Relaxed structures from a DFT study of these cases:
- a Si dangling bond (backed by three Si, a centre of the Pb family) with added F near the interface of HfO2/SiO2 on Si(110)
- a Si dangling bond (backed by three Si, a centre of the Pb family) near the interface of HfO2/SiO2 on Si(110)

They can include metastable forms and reference structures, such as a clean host or a free molecule. Learned potentials proposed many of the starting structures, and made any amorphous part.

A periodic cell (FH4Hf34O130Si122, charge -1), relaxed in HSE06:
291
Lattice="10.8885 0 0 0 11.549 0 -0.6497 0.8591 35.8661" pbc="T T T"
Si 2.406 5.859 0.19
Si 8.028 6 0.296
Si 1.182 7.912 0.334
Si 6.724 7.977 0.269
Si 2.554 9.865 0.261
Si 7.916 10.041 0.343
Si 6.772 3.963 0.359
Si 6.51 0.382 0.53
Si 2.6 2.139 0.48
Si 8.117 2.05 0.521
Si 1.238 0.231 0.559
Si 1.121 3.943 0.552
Si 3.936 5.966 2.086
Si 5.316 7.907 2.185
Si 3.902 9.8 2.227
Si 5.361 4.073 2.274
Si 9.346 5.981 2.283
Si 10.724 7.922 2.29
Si 9.333 9.859 2.271
Si 5.195 0.208 2.409
Si 10.775 0.172 2.445
Si 9.443 2.099 2.421
Si 3.945 2.183 2.384
Si 10.7 4.056 2.452
Si 2.591 5.989 4.107
Si 6.666 4.079 4.226
Si 8.017 5.998 4.215
Si 1.195 7.894 4.209
Si 6.624 7.89 4.162
Si 2.574 9.797 4.193
Si 8.001 9.803 4.213
Si 1.256 0.186 4.296
Si 6.652 0.187 4.253
Si 7.991 2.129 4.258
Si 2.547 2.159 4.265
Si 1.214 4.092 4.308
Si 3.945 2.149 6.148
Si 5.286 4.077 6.129
Si 3.905 5.982 6.088
Si 9.365 5.992 6.148
Si 5.282 7.881 6.092
Si 10.742 7.895 6.147
Si 3.947 9.805 6.118
Si 9.367 9.805 6.139
Si 5.274 0.201 6.151
Si 10.746 0.197 6.162
Si 9.374 2.145 6.17
Si 10.726 4.075 6.216
Si 1.296 0.195 8.021
Si 7.977 5.986 8.043
Si 6.605 7.891 8.025
Si 6.619 0.208 8.067
Si 2.602 2.141 8.074
Si 8 2.146 8.115
Si 1.21 4.046 8.144
Si 6.632 4.055 8.055
Si 2.571 5.966 8.067
Si 1.228 7.912 8.066
Si 2.615 9.815 8.064
Si 7.973 9.799 8.078
F 9.444 0.208 8.194
Si 10.597 11.73 9.734
Si 9.414 5.997 9.902
Si 3.893 2.147 10.039
Si 5.304 4.036 10.001
Si 3.91 5.934 10.036
Si -0.134 7.901 9.983
Si 5.246 7.881 9.952
Si 3.913 9.821 10.044
Si 9.346 9.764 10.02
Si 5.256 11.756 9.973
Si 9.403 2.176 10.058
Si -0.156 4.093 10.086
Si 1.061 11.73 11.667
Si 6.843 4.028 11.806
Si 8.087 5.994 11.795
Si 6.69 7.865 11.787
Si 6.674 11.768 11.839
Si 2.346 2.145 11.853
Si 1.252 7.868 11.881
Si 8.095 2.071 11.996
Si 2.55 5.943 11.997
Si 8.016 9.805 11.956
Si 2.492 9.869 11.962
Si 1.045 4.074 12.13
Si 5.362 4.105 13.527
Si 5.155 0.435 13.587
Si 3.829 2.342 13.588
Si 5.368 8.007 13.68
Si 4.085 9.927 13.721
Si -0.124 11.708 13.665
Si 4.066 6.006 13.809
Si 9.282 5.99 13.795
Si -0.087 7.784 13.773
Si 9.48 9.691 13.835
Si 9.225 1.892 14.101
Si 10.447 3.987 14.133
O 1.222 11.849 14.669
H 5.873 0.673 14.842
H 8.296 6.2 14.892
O 6.341 8.344 14.967
O 3.292 2.773 15.129
O 5.63 3.954 15.2
O 0.816 7.801 15.188
O 3.502 5.471 15.303
O 8.75 9.34 15.289
O 8.259 1.478 15.411
O 3.841 9.726 15.359
O 0.24 4.223 15.656
Si 4.106 4.026 15.833
Si 7.27 9.235 15.925
O 6.847 10.792 16.128
Si 1.237 11.53 16.232
O 0.414 10.149 16.399
Si 7.62 0.589 16.62
Si 0.912 8.62 16.56
Si 3.429 9.912 16.88
O 2.674 11.346 16.938
O 0.496 1.143 17.015
Si -0.138 4.494 17.185
O 2.408 8.676 17.178
O 4.048 3.914 17.43
O 9.397 5.378 17.36
O 7.183 8.498 17.352
O 6.541 1.421 17.53
O -0.047 8.019 17.688
O 8.784 11.657 17.651
O 10.416 3.166 18.04
O 1.047 5.247 18
O 4.508 9.918 18.091
Si 0.475 1.926 18.395
Si 8.642 5.755 18.71
O 7.052 5.885 18.652
O 1.931 2.312 19.01
Si 6.523 1.805 19.106
O 8.981 7.331 19.162
Hf 6.856 7.942 19.168
Si 10.482 8.001 19.235
Hf 3.649 3.715 19.333
O 7.311 3.169 19.351
Hf 9.126 11.136 19.49
O -0.105 1.016 19.643
Si 1.24 5.539 19.599
Si 4.223 9.488 19.644
O 4.774 7.914 19.667
O 5.015 2.061 19.751
O 2.826 5.57 19.832
O 7.719 9.626 19.887
O 7.269 0.619 19.974
O 0.579 6.978 19.994
O 10.376 9.437 19.974
O 8.992 4.993 20.095
O 2.735 9.801 20.135
O 0.57 4.371 20.485
O 5.014 4.785 20.5
Hf 6.99 4.559 20.722
O 5.235 10.135 20.722
O 6.691 6.724 21.017
Hf 1.612 1.465 21.064
O 3 2.948 21.128
Hf 4.485 6.644 21.409
O 9.036 11.29 21.535
Hf 6.914 10.764 21.591
O 3.172 12.032 21.794
Hf 10.091 4.667 21.927
Hf 4.591 2.103 21.968
O 3.089 7.969 22.027
O 0.722 11.202 21.988
O 6.386 3.068 22.065
O 9.539 7.453 22.108
Hf 2.483 9.999 22.139
Hf 9.988 9.436 22.233
O 8.069 5.031 22.522
O 7.79 9.216 22.603
O 5.656 12.008 22.625
O 9.444 2.887 22.704
O 1.01 2.16 22.818
O 3.396 5.582 22.792
Hf 7.726 7.127 22.811
O 0.945 8.785 22.942
O 0.514 5.556 22.992
O 5.6 7.399 23.105
Hf 10.136 0.882 23.232
Hf 1.781 6.981 23.448
O 3.755 2.894 23.717
Hf 7.573 2.906 23.751
O 3.779 10.02 23.761
O 8.23 0.98 23.882
O 9.797 10.5 23.895
O 5.972 4.682 24.457
Hf 4.007 4.838 24.526
Hf 4.872 8.491 24.619
O 6.272 10.125 24.632
Hf 4.959 11.677 24.571
Hf 1.907 2.299 24.73
O 6.05 1.867 24.805
O 8.326 6.706 24.752
O 3.327 7.113 24.834
O 0.195 1.157 25.005
O 3.123 0.779 25.253
O 2.086 4.278 25.264
O 0.688 6.802 25.361
Hf 8.269 10.536 25.402
O 7.942 3.517 25.651
Hf 7.14 5.443 26.016
O 5.859 7.086 26
O 9.663 9.183 25.979
Hf 9.792 7.314 26.114
O 8.901 12.015 26.465
O 4.496 9.228 26.594
O 5.235 11.805 26.633
Hf 6.434 2.344 26.745
O 3.892 5.412 26.652
Hf 1.753 5.676 26.801
O 1.6 2.056 26.883
Hf -0.097 12.077 27.045
O 7.353 9.872 27.079
O 4.404 2.565 27.208
O 8.579 6.13 27.327
Hf 3.245 0.804 27.411
O 6.229 4.271 27.415
O 1.732 10.837 27.373
Hf 4.452 7.338 27.459
O 0.144 4.682 27.571
O 2.438 7.541 27.606
Hf 5.702 10.211 27.914
O -0.135 7.424 27.98
Hf 1.114 9.041 28.271
Hf 4.397 4.189 28.43
O 6.832 1.61 28.503
O -0.428 1.769 28.472
O 2.457 4.557 28.472
O -0.497 10.46 28.477
Hf 1.035 3.052 28.703
O 5.338 8.505 28.932
Hf 9.767 5.681 28.985
O 4.899 6.067 29.029
O 4.281 11.44 29.012
O 2.628 1.836 29.264
O 8.254 4.627 29.731
O 8.054 11.292 29.681
Si 9.525 10.652 29.844
Si 7.314 1.153 29.963
O 0.19 4.349 30.132
O 1.744 8.957 30.072
O 4.68 3.298 30.323
O 9.251 9.186 30.361
Hf 4.102 1.143 30.593
O 8.331 2.199 30.622
O 9.723 6.753 30.642
Hf 5.36 7.228 30.637
O 6.027 0.907 30.896
O -0.452 11.505 30.859
O 7.222 7.585 31.022
Si 8.171 3.746 31.072
Si 8.785 7.918 31.217
O 3.99 8.398 31.373
Si 2.397 8.486 31.495
O 0.429 2.325 31.632
Si 0.053 3.906 31.705
Si 5.193 4.048 31.724
O 4.844 5.597 31.701
O 6.789 3.903 31.878
O 1.799 7.042 31.908
Si -0.215 0.907 32.128
O 9.39 4.086 32.105
O 3.302 11.773 32.121
O 1.106 4.667 32.656
O 1.997 9.518 32.654
O 4.429 3.11 32.823
O 8.982 8.329 32.765
O 9.289 1.112 32.926
Si 2.288 11.027 33.141
O 0.875 11.793 33.093
Si 1.289 6.203 33.183
O -0.185 6.625 33.65
Si 9.584 7.68 34.096
Si 8.978 1.155 34.508
Si 4.367 3.067 34.459
O 2.269 6.422 34.469
O 2.748 10.934 34.697
O 8.163 2.495 34.924
O 2.826 3.078 34.934
O 5.135 4.416 34.946
O 8.43 6.888 34.893
H 5.182 8.804 34.937
O 8.194 11.337 34.901
O 5.05 1.699 35.003
O -0.612 8.83 34.993
O -0.48 1.258 35.207
H -0.463 4.632 35.271

A periodic cell (FH4Hf34O130Si122, net moment 1 μB), relaxed in HSE06:
291
Lattice="10.8885 0 0 0 11.549 0 -0.6497 0.8591 35.8661" pbc="T T T"
Si 2.412 5.852 0.182
Si 8.037 5.995 0.292
Si 1.19 7.907 0.328
Si 6.733 7.971 0.267
Si 2.562 9.859 0.252
Si 7.921 10.036 0.344
Si 6.781 3.958 0.361
Si 6.518 0.379 0.531
Si 8.125 2.045 0.526
Si 2.607 2.133 0.479
Si 1.249 0.223 0.561
Si 1.128 3.937 0.551
Si 3.942 5.96 2.083
Si 5.325 7.901 2.182
Si 3.912 9.793 2.219
Si 5.369 4.067 2.277
Si 9.357 5.975 2.28
Si 10.735 7.914 2.288
Si 9.343 9.851 2.273
Si 5.201 0.202 2.41
Si 10.783 0.165 2.449
Si 9.454 2.093 2.426
Si 3.954 2.177 2.383
Si 10.71 4.05 2.452
Si 2.601 5.982 4.107
Si 6.677 4.073 4.225
Si 8.027 5.991 4.21
Si 1.203 7.888 4.209
Si 6.636 7.884 4.157
Si 2.588 9.785 4.186
Si 8.01 9.799 4.215
Si 1.278 0.179 4.291
Si 6.661 0.182 4.253
Si 8.001 2.122 4.262
Si 2.559 2.156 4.264
Si 1.222 4.086 4.309
Si 10.766 0.192 6.148
Si 3.956 2.14 6.147
Si 5.297 4.067 6.125
Si 3.913 5.974 6.088
Si 9.371 5.988 6.142
Si 5.294 7.871 6.083
Si 10.747 7.892 6.143
Si 3.964 9.796 6.106
Si 9.373 9.806 6.145
Si 5.289 0.194 6.152
Si 9.382 2.14 6.178
Si 10.731 4.071 6.217
Si 7.986 5.977 8.039
Si 6.605 7.878 8.023
Si 2.632 9.794 8.046
Si 1.335 11.732 8.018
Si 6.631 0.204 8.075
Si 2.611 2.145 8.069
Si 8.006 2.151 8.128
Si 1.209 4.043 8.145
Si 6.63 4.06 8.06
Si 2.574 5.96 8.064
Si 1.229 7.905 8.059
Si 7.975 9.78 8.084
F 9.481 0.229 8.28
Si 10.556 11.7 9.663
Si 9.398 5.988 9.909
Si 5.248 7.873 9.949
Si 3.9 2.146 10.03
Si 5.302 4.038 10.001
Si 3.903 5.935 10.033
Si -0.129 7.872 9.978
Si 9.341 9.721 10.048
Si 3.919 9.819 10.027
Si 5.261 11.754 9.977
Si 9.394 2.207 10.11
Si -0.142 4.096 10.101
Si 1.046 11.758 11.684
Si 2.334 2.164 11.82
Si 6.829 4.037 11.805
Si 8.081 5.994 11.808
Si 6.679 7.865 11.789
Si 1.235 7.859 11.883
Si 2.47 9.856 11.913
Si 6.662 11.763 11.854
Si 8.072 2.072 12.026
Si 2.554 5.946 12.001
Si 8.007 9.799 11.977
Si 1.039 4.093 12.15
Si 5.344 4.102 13.524
Si 5.123 0.429 13.588
Si 3.803 2.341 13.582
Si 5.351 8.003 13.677
Si 4.046 9.931 13.714
Si -0.17 11.722 13.675
Si 4.052 6.009 13.821
Si 9.273 5.994 13.807
Si -0.09 7.781 13.786
Si 9.47 9.683 13.854
Si 9.196 1.911 14.125
Si 10.44 3.993 14.151
O 1.199 11.883 14.637
H 5.799 0.668 14.867
H 8.284 6.204 14.901
O 6.323 8.382 14.941
O 3.263 2.773 15.11
O 5.605 3.937 15.188
O 0.819 7.788 15.188
O 3.487 5.463 15.3
O 8.738 9.33 15.296
O 3.818 9.694 15.34
O 8.228 1.498 15.417
O 0.238 4.229 15.658
Si 4.084 4.014 15.839
Si 7.252 9.245 15.933
O 6.841 10.808 16.108
Si 1.236 11.543 16.204
O 0.422 10.154 16.334
Si 7.609 0.596 16.636
Si 0.904 8.627 16.555
Si 3.42 9.913 16.872
O 2.684 11.357 16.882
O 0.497 1.141 17.006
Si -0.143 4.498 17.193
O 2.394 8.687 17.179
O 7.15 8.498 17.343
O 4.028 3.896 17.426
O 9.388 5.376 17.352
O 6.525 1.422 17.535
O 8.782 11.659 17.641
O -0.073 8.054 17.676
O 10.417 3.161 18.03
O 1.041 5.26 17.99
O 4.496 9.928 18.079
Si 0.476 1.922 18.393
O 7.044 5.894 18.638
Si 8.632 5.759 18.705
O 1.929 2.309 19.005
Si 6.513 1.811 19.114
O 8.975 7.335 19.152
Hf 6.847 7.944 19.178
Si 10.471 8.012 19.23
O 7.302 3.176 19.342
Hf 3.644 3.718 19.347
Hf 9.119 11.14 19.495
O -0.107 1.011 19.634
Si 1.238 5.55 19.592
Si 4.219 9.498 19.64
O 4.769 7.923 19.66
O 5.007 2.064 19.755
O 2.823 5.574 19.821
O 7.717 9.631 19.873
O 7.266 0.625 19.973
O 0.582 6.994 19.974
O 10.371 9.446 19.97
O 8.985 4.995 20.087
O 2.734 9.814 20.131
O 0.563 4.383 20.472
O 5.01 4.792 20.498
Hf 6.986 4.561 20.724
O 5.239 10.146 20.708
O 6.692 6.73 21.009
Hf 1.609 1.46 21.068
O 2.995 2.95 21.127
Hf 4.483 6.653 21.415
O 9.032 11.294 21.531
Hf 6.911 10.77 21.595
O 3.171 12.034 21.799
Hf 10.088 4.671 21.924
Hf 4.587 2.107 21.98
O 3.086 7.975 22.021
O 0.718 11.203 21.985
O 6.383 3.071 22.061
O 9.54 7.456 22.1
Hf 2.483 10.001 22.143
Hf 9.989 9.44 22.234
O 8.068 5.038 22.517
O 7.787 9.216 22.59
O 5.655 12.01 22.626
O 9.443 2.892 22.701
O 1.009 2.161 22.818
O 3.397 5.586 22.789
Hf 7.729 7.13 22.811
O 0.945 8.788 22.944
O 0.515 5.559 22.985
O 5.601 7.403 23.1
Hf 10.134 0.888 23.239
Hf 1.778 6.983 23.451
O 3.753 2.9 23.717
Hf 7.57 2.911 23.752
O 3.782 10.02 23.76
O 8.229 0.987 23.882
O 9.79 10.501 23.892
O 5.974 4.687 24.454
Hf 4.009 4.847 24.529
Hf 4.877 8.492 24.623
O 6.278 10.124 24.631
Hf 4.964 11.677 24.577
Hf 1.909 2.302 24.734
O 6.048 1.872 24.803
O 8.328 6.717 24.75
O 3.332 7.112 24.83
O 0.196 1.158 25.007
O 3.129 0.782 25.254
O 2.088 4.282 25.266
O 0.69 6.804 25.359
Hf 8.273 10.534 25.412
O 7.945 3.52 25.648
Hf 7.143 5.446 26.016
O 5.86 7.087 26
O 9.678 9.191 25.985
Hf 9.797 7.32 26.115
O 8.902 12.018 26.469
O 4.501 9.229 26.595
O 5.245 11.805 26.635
Hf 6.439 2.346 26.746
O 3.894 5.415 26.653
Hf 1.754 5.679 26.805
O 1.603 2.055 26.883
Hf -0.094 12.075 27.048
O 7.359 9.863 27.083
O 4.409 2.565 27.21
O 8.584 6.132 27.326
Hf 3.249 0.804 27.411
O 6.23 4.275 27.412
O 1.736 10.838 27.375
Hf 4.456 7.338 27.463
O 0.147 4.679 27.573
O 2.444 7.544 27.606
Hf 5.708 10.209 27.917
O -0.127 7.421 27.979
Hf 1.119 9.042 28.272
Hf 4.4 4.189 28.43
O 6.838 1.621 28.508
O -0.421 1.765 28.478
O 2.46 4.559 28.473
O -0.493 10.458 28.481
Hf 1.039 3.052 28.701
O 5.34 8.505 28.937
Hf 9.771 5.679 28.982
O 4.902 6.067 29.033
O 4.286 11.439 29.012
O 2.634 1.837 29.264
O 8.259 4.626 29.733
O 8.058 11.294 29.68
Si 9.527 10.652 29.846
Si 7.32 1.157 29.965
O 0.196 4.346 30.134
O 1.75 8.958 30.074
O 4.683 3.298 30.326
O 9.251 9.188 30.368
Hf 4.107 1.143 30.588
O 8.339 2.197 30.631
O 9.73 6.751 30.643
Hf 5.364 7.228 30.639
O 6.032 0.909 30.898
O -0.449 11.501 30.866
O 7.226 7.582 31.03
Si 8.177 3.746 31.074
Si 8.789 7.915 31.216
O 3.996 8.398 31.382
Si 2.403 8.488 31.494
O 0.435 2.323 31.642
Si 0.057 3.904 31.706
Si 5.199 4.05 31.722
O 4.847 5.597 31.707
O 6.795 3.903 31.882
O 1.804 7.044 31.912
Si -0.209 0.905 32.13
O 9.396 4.086 32.11
O 3.305 11.777 32.123
O 1.11 4.664 32.661
O 1.999 9.517 32.657
O 4.439 3.113 32.828
O 8.992 8.322 32.767
O 9.296 1.11 32.934
Si 2.292 11.028 33.136
O 0.877 11.792 33.106
Si 1.3 6.199 33.181
O -0.166 6.624 33.673
Si 9.592 7.675 34.095
Si 8.983 1.151 34.51
Si 4.375 3.064 34.457
O 2.284 6.411 34.472
O 2.757 10.933 34.696
O 8.168 2.491 34.933
O 2.834 3.073 34.941
O 8.439 6.88 34.896
H 5.185 8.8 34.94
O 8.2 11.333 34.909
O 5.055 1.697 35.012
O 5.139 4.411 34.959
O -0.617 8.827 35.005
O -0.483 1.255 35.227
H -0.466 4.622 35.279
